We ran PBEsol on a neutral Mo-on-Ti antisite (next to 4 Mo, 1 Ni and 9 Ti) in Ti4MoNi in P4/mmm (24-atom cell) and found that its density of states within about 0.4 eV of the Fermi energy is 1.247 states/eV per atom.
When the Hf$_\text{Zr}$ defect in ZrIr$_{2}$In in P4/mmm, #123 (1 in every 8 substituted) is calculated with HSE06, the density of states within about 0.4 eV of the Fermi energy is 0.259 states/eV per atom.
We ran MS0 on the Pb$_\text{Zn}$ defect in tetragonal ZnV$_{2}$O$_{4}$ (1 in every 4 substituted) (remark: not the ground state) and found that its density of states within about 0.4 eV of the Fermi energy is 0.324 states/eV per atom, its degree of spin polarisation around E$_{F}$ is 99.99 %, its total spin magnetic moment of the cell is 16 μ_B and its maximum local spin moment is 1.938 μ_B.
When Ta2V3Rh in P63/mmc is calculated with r²SCAN, the density of states within about 0.4 eV of the Fermi energy is 0.895 states/eV per atom.
We ran HSE06+D3(BJ) on Hf$_{2}$ZrNbS$_{8}$ in Pm, #6 and found that its density of states within about 0.4 eV of the Fermi energy is 0.223 states/eV per atom.
When Ti$_{5}$MoC$_{4}$Si$_{2}$ in P3m1, #156 is calculated with HSE03, the density of states within about 0.4 eV of the Fermi energy is 0.258 states/eV per atom.
When Pd substituting for Pt in Mg5Rh4Pt in P4/mmm (1 in 4) is calculated with PBEsol, the density of states within about 0.4 eV of the Fermi energy is 0.617 states/eV per atom.
When the neutral Mo$_\text{V}$ defect in Mo$_{2}$VO$_{6}$ in P4$_{2}$/mnm, #136 (36-atom supercell) is calculated with r²SCAN+rVV10, the density of states within about 0.4 eV of the Fermi energy is 0.378 states/eV per atom, the degree of spin polarisation around E$_{F}$ is 19.20 %, the total spin magnetic moment of the cell is 7.366 μ_B and the maximum local spin moment is 1.311 μ_B.
When the Cr$_\text{Zr}$ defect in B1 ZrN (dopant: Cr, 3.7%) is calculated with PBEsol, the density of states within about 0.4 eV of the Fermi energy is 0.332 states/eV per atom, the degree of spin polarisation around E$_{F}$ is 3.59 %, the total spin magnetic moment of the cell is 2.168 μ_B and the maximum local spin moment is 2.118 μ_B.
We ran HSE06 on the neutral V$_\text{Pd}$ defect (site 3 of 3) in Ca$_{4}$RhPd$_{3}$ in P4/mmm, #123 (32-atom supercell) and found that its density of states within about 0.4 eV of the Fermi energy is 0.320 states/eV per atom.
We ran PBEsol on Au substituting for Si in CsCl-type RuSi in Pm-3m (1 in 16) and found that its density of states within about 0.4 eV of the Fermi energy is 0.248 states/eV per atom.
When the C$_\text{P}$ defect (site 1 of 2) in La$_{4}$SbP$_{2}$Se in P2/m, #10 (1 in every 8 substituted) is calculated with HSE06, the density of states within about 0.4 eV of the Fermi energy is 0.231 states/eV per atom.
When the O$_\text{N}$ defect (site 3 of 4) in Ti$_{2}$W$_{5}$C$_{3}$N$_{4}$ in P3m1, #156 (dopant: O, 25%) is calculated with r²SCAN, the density of states within about 0.4 eV of the Fermi energy is 0.355 states/eV per atom.
We ran LDA on Sc$_{3}$Ni$_{2}$Cu$_{3}$ in P$\bar{6}$2m, #189 and found that its density of states within about 0.4 eV of the Fermi energy is 0.728 states/eV per atom.
When YInAl$_{2}$ in P4/mmm, #123 is calculated with r²SCAN, the density of states within about 0.4 eV of the Fermi energy is 0.337 states/eV per atom.
We ran HSE06 on Ge3SiC4 in Pm and found that its density of states within about 0.4 eV of the Fermi energy is 0.167 states/eV per atom.
When the Zn$_\text{Al}$ defect in ScV$_{2}$AlO$_{6}$ in R3, #146 (1 in every 4 substituted) is calculated with HSE06, the density of states within about 0.4 eV of the Fermi energy is 0.001 states/eV per atom, the total spin magnetic moment of the cell is 15 μ_B and the maximum local spin moment is 1.663 μ_B.
When NiO$_{2}$F in C222$_{1}$, #20 is calculated with HSE06, the density of states within about 0.4 eV of the Fermi energy is 0.331 states/eV per atom.
When SmRh$_{2}$Si$_{2}$ in Fmmm, #69 is calculated with LDA (VWN), the density of states within about 0.4 eV of the Fermi energy is 2.004 states/eV per atom and the degree of spin polarisation around E$_{F}$ is 80.50 %.
When the Li$_\text{Mg}$ defect (next to 1 Cu, 9 Mg and 2 Y) in Mg$_{11}$YCu in C2/m, #12 (dopant: Li, 9.09%) is calculated with PBEsol, the density of states within about 0.4 eV of the Fermi energy is 0.508 states/eV per atom.
When Fe$_{3}$CoPtNi$_{5}$ in Pm, #6 is calculated with TASK, the density of states within about 0.4 eV of the Fermi energy is 0.682 states/eV per atom, the degree of spin polarisation around E$_{F}$ is -60.55 % and the maximum local spin moment is 3.142 μ_B.
When Sn substituting for Al (site 1 of 3) in Co4CuAl5 in P4/mmm (20% Sn) is calculated with BEEF-vdW, the density of states within about 0.4 eV of the Fermi energy is 0.524 states/eV per atom.
When the neutral Vac$_\text{W}$ defect (site 1 of 2) in VW$_{2}$TaS$_{8}$ in P3m1, #156 (36-atom supercell) is calculated with rVV10, the density of states within about 0.4 eV of the Fermi energy is 0.344 states/eV per atom, the degree of spin polarisation around E$_{F}$ is -13.89 % and the maximum local spin moment is 0.840 μ_B.
When the neutral Zn$_\text{Pd}$ defect in LaPdZnGe$_{2}$ in I$\bar{4}$m2, #119 (25-atom supercell) is calculated with rev-vdW-DF2 (remark: doubtful: the average over energy may be far from the value at the Fermi level itself, and can even change the other way), the density of states within about 0.4 eV of the Fermi energy is 0.260 states/eV per atom.
We ran PBEsol on InBi in P4/nmm and found that its density of states within about 0.4 eV of the Fermi energy is 0.352 states/eV per atom.
We ran r²SCAN on the neutral V$_\text{Fe}$ defect (site 2 of 2) in MgFe$_{2}$ in P6$_{3}$/mmc, #194 (36-atom supercell) and found that its density of states within about 0.4 eV of the Fermi energy is 0.699 states/eV per atom, its degree of spin polarisation around E$_{F}$ is -50.66 %, its total spin magnetic moment of the cell is 57.41 μ_B and its maximum local spin moment is 2.891 μ_B.
When the Co$_\text{Ni}$ defect in WRu$_{2}$Ni in P4/mmm, #123 (1 in every 8 substituted) is calculated with r²SCAN, the density of states within about 0.4 eV of the Fermi energy is 0.615 states/eV per atom.
When FeMn$_{2}$S$_{4}$ in Cm, #8 is calculated with PBEsol (remark: doubtful: the average over energy may be far from the value at the Fermi level itself, and can even change the other way), the density of states within about 0.4 eV of the Fermi energy is 0.712 states/eV per atom.
We ran mBEEF on the S$_\text{B}$ defect in AlB2-type ZrB$_{2}$ (1 in every 16 substituted) and found that its density of states within about 0.4 eV of the Fermi energy is 0.255 states/eV per atom.
When the Ga$_\text{In}$ defect in NbIn in I4/mmm, #139 (1 in every 12 substituted) is calculated with r²SCAN+SOC (remark: doubtful: the cells may differ in a second way, such as a distortion that only some of them made, so their differences needn't come from the stated change), the density of states within about 0.4 eV of the Fermi energy is 0.567 states/eV per atom.
When NiAuTe$_{4}$ in P2/m, #10 is calculated with BEEF-vdW, the density of states within about 0.4 eV of the Fermi energy is 0.539 states/eV per atom.
When the neutral La$_\text{Ba}$ defect in BaLa$_{3}$Ag$_{4}$ in P4/mmm, #123 (32-atom supercell) is calculated with PBEsol, the density of states within about 0.4 eV of the Fermi energy is 1.027 states/eV per atom.